DFT results

| crystal | theory | remark | result |
|---|---|---|---|
| cubic LaSe (100)/cubic V (100) interface | r2SCAN+rVV10 | - | work of separation 1.77 J/m²; shortest distance across 2.67 Å; contact potential -1.42 eV |
| cubic LaN (100)/cubic Cu<sub>3</sub>TaSe<sub>4</sub> (100) interface | r2SCAN+rVV10 | - | shortest distance across 1.89 Å |
| Pm-3m RuAl(110) on F-43m VFeSb(110), fit 2 | r2SCAN+rVV10 with HSE06 band edges | this method failed a lab check: a barrier's change between two metals on one substrate | electron barrier 0.643 eV; hole barrier 0.802 eV |
| F-43m AlSb(110) on P42/mnm GeO2(110) | r2SCAN+rVV10 | - | work of separation 1.50 J/m²; shortest distance across 1.83 Å; interface dipole -0.987 eV |